We ran r2SCAN+SOC on C6H16N2O6P2Pb (space group C2/c) and found that its SOC-induced valence-band spin splitting is 0.00 meV, its valence-band spin-splitting coefficient α is 0.00 eV Å, its spin splitting of the conduction band is 0.00 meV and its conduction-band spin-splitting coefficient α is 0.00 eV Å. We ran r2SCAN+SOC on CsHf2(PO4)3 (space group R-3c) and found that its SOC-induced valence-band spin splitting is 0.00 meV, its valence-band spin-splitting coefficient α is 0.00 eV Å, its spin splitting of the conduction band is 0.00 meV and its conduction-band spin-splitting coefficient α is 0.00 eV Å. We ran r2SCAN+SOC on KPdPS4 (space group P42/mnm) and found that its SOC-induced valence-band spin splitting is 0.00 meV, its valence-band spin-splitting coefficient α is 0.00 eV Å, its spin splitting of the conduction band is 0.00 meV and its conduction-band spin-splitting coefficient α is 0.00 eV Å. When C22H40N4 (space group P-1) is calculated with r2SCAN+SOC, the SOC-induced valence-band spin splitting is 0.00 meV, the valence-band spin-splitting coefficient α is 0.00 eV Å, the spin splitting of the conduction band is 0.00 meV and the conduction-band spin-splitting coefficient α is 0.00 eV Å.